First-principles data

compound & symmetry & case & method & remark & ²⁷Al isotropic hyperfine coupling constant [MHz] & ²⁷Al dipolar hyperfine coupling b (A$_∥$ = a$_{iso}$ + 2b) [MHz] \\
\hline
wurtzite AlN & P63mc & Ir on Al's site, charge -2, spin 1, about C3v symmetry, nucleus: Al with 4 N at 1.82 to 1.91 Å, 3.48 Å from the atom with the most spin, mean of 3 alike & DFT-HSE06 & the isotropic part lacks core polarization & -2.55 & 0.32 \\